| Compound | Symmetry | Case | Functional | Remark | Result |
|---|---|---|---|---|---|
| R-3m KPrTe2(10-14)/F-43m GaAs(110) stack | - | - | r2SCAN+rVV10 | - | ideal work of separation 0.342 J/m^2; d_min (film–substrate) 2.64 Å; dipole-induced potential shift at the interface -0.715 eV |
| Fm-3m Cu(100)/R-3m NaLuS2(10-14) contact, lattice match 3 | - | - | r2SCAN+rVV10 with HSE06 band edges | this method failed a lab check: a barrier's change between two metals on one substrate | n-type Schottky barrier height 0.717 eV; p-type Schottky barrier height 2.53 eV |
| Pm-3m ScPd3(100) on I4/mmm Na3PaF8(001) | - | - | r2SCAN+rVV10 | this method failed a lab check: work of separation | ideal work of separation 0.625 J/m^2 |
| junction between In0.25Al0.25Ga0.5As and In0.5Al0.5As0.75Sb0.25 grown on InP(001) | - | - | HSE06+SOC | - | CBM of In0.5Al0.5As0.75Sb0.25 relative to In0.25Al0.25Ga0.5As 0.211 eV; VBM of In0.25Al0.25Ga0.5As relative to In0.5Al0.5As0.75Sb0.25 -0.132 eV; theoretical Eg(In0.25Al0.25Ga0.5As) 1.04 eV; theoretical Eg(In0.5Al0.5As0.75Sb0.25) 1.12 eV |
| P21/m Ir4Si5(001)/I-42m Cu2CdSiTe4(001) stack | - | - | r2SCAN+rVV10 | this method failed a lab check: work of separation | ideal work of separation 1.13 J/m^2 |
| Ba6 Ga2 O10 | I4/m | partner: Ni(111) | r2SCAN+rVV10 | - | r2SCAN+rVV10 work of adhesion Wad with Ni(111) 1.34 J/m^2 |
| Pnma Co2Si(100)/P-1 Mg2V2O7(001) stack | - | - | r2SCAN+rVV10 | - | d_min (film–substrate) 1.83 Å; dipole-induced potential shift at the interface -0.471 eV |
| junction between KTaO3 and Pb0.5Ca0.5SnO3 grown on SrTiO3(001) | - | - | a dielectric-dependent hybrid+SOC | this method failed a lab check: barrier for electrons | CBM of Pb0.5Ca0.5SnO3 relative to KTaO3 0.725 eV |
| P-6m2 WN(10-10) on Fd-3m Co3O4(100), fit 2 | - | - | r2SCAN+rVV10 with HSE06 band edges | this method failed a lab check: a barrier's change between two metals on one substrate | n-type Schottky barrier height 1.19 eV; p-type Schottky barrier height 2.01 eV |
| P63mc AlN(10-10)/Immm K2PtS2(011) stack | - | - | r2SCAN+rVV10 | - | ideal work of separation 0.680 J/m^2; d_min (film–substrate) 2.52 Å; dipole-induced potential shift at the interface 2.08 eV |
| Fm-3m NaI(110) on I-42d CuGaS2(110) | - | - | r2SCAN+rVV10 | - | ideal work of separation 0.319 J/m^2; d_min (film–substrate) 2.75 Å; dipole-induced potential shift at the interface -1.19 eV |
| Pbam Ca2SnO4(010)/C2/c Ta2O5(100) heterojunction | - | - | r2SCAN+rVV10 with HSE06 band edges | - | VBM of Ca2SnO4 relative to Ta2O5 -0.133 eV; CBM of Ca2SnO4 relative to Ta2O5 -0.345 eV |
| Fm-3m Rh(100)/P4/nmm BaZrN2(001) stack | - | - | r2SCAN+rVV10 | this method failed a lab check: work of separation | ideal work of separation 1.54 J/m^2 |
| Cmc21 Bi2SiO5(100)/Cmcm Ta3N5(110) heterojunction | - | - | r2SCAN+rVV10 with HSE06 band edges | - | VBM of Bi2SiO5 relative to Ta3N5 -1.50 eV; CBM of Bi2SiO5 relative to Ta3N5 0.00213 eV |
| P-43m Cu3VSe4(110)/Pca21 Bi2MoO6(100) stack | - | - | r2SCAN+rVV10 | - | ideal work of separation 0.696 J/m^2; d_min (film–substrate) 1.91 Å; dipole-induced potential shift at the interface 0.398 eV |
| P21/m ZrS3(001)/Fm-3m BaO(100) heterojunction | - | - | r2SCAN+rVV10 with HSE06 band edges | - | VBM of ZrS3 relative to BaO -0.879 eV; CBM of ZrS3 relative to BaO -2.14 eV |
| I4/mcm KInTe2(100)/P-3m1 BaMg2P2(0001) heterojunction | - | - | r2SCAN+rVV10 with HSE06 band edges | - | VBM of KInTe2 relative to BaMg2P2 -1.28 eV; CBM of KInTe2 relative to BaMg2P2 -1.42 eV |
| P4/nmm BaHfN2(001)/Pm-3m KMgF3(100) stack | - | - | r2SCAN+rVV10 | - | ideal work of separation 1.86 J/m^2; d_min (film–substrate) 2.20 Å; dipole-induced potential shift at the interface -1.92 eV |
| C2 S1 Sc4 | Cmcm | - | DFT-r2SCAN | - | r2SCAN work of adhesion to Al(111) 2.08 J/m^2; wetting ratio with the aluminum (111) surface calculated using the r²SCAN meta-GGA 1.104 |
| Pm-3m TbZn(110)/C2221 Y3TaO7(010) contact, lattice match 3 | - | - | r2SCAN+rVV10 with HSE06 band edges | this method failed a lab check: a barrier's change between two metals on one substrate; 4f levels left out | n-type Schottky barrier height 0.688 eV; p-type Schottky barrier height 4.38 eV |
| Pbcn W2C(010)/I-42d CuInSe2(101) stack | - | - | r2SCAN+rVV10 | - | d_min (film–substrate) 1.96 Å; dipole-induced potential shift at the interface -0.110 eV |
| Pm-3m LaSn3(110)/F-43m CdTe(110) stack | - | - | r2SCAN+rVV10 | this method failed a lab check: work of separation | ideal work of separation 1.08 J/m^2 |
| F-43m BAs(110)/R-3m NaYS2(10-14) stack, lattice match 3 | - | - | r2SCAN+rVV10 | - | ideal work of separation 0.375 J/m^2; d_min (film–substrate) 1.98 Å; dipole-induced potential shift at the interface 0.814 eV |
| P63/mmc MoTe2(0001)/F-43m YNiBi(110) heterojunction | - | - | r2SCAN+rVV10 with HSE06 band edges | - | VBM of MoTe2 relative to YNiBi -0.753 eV; CBM of MoTe2 relative to YNiBi 0.237 eV |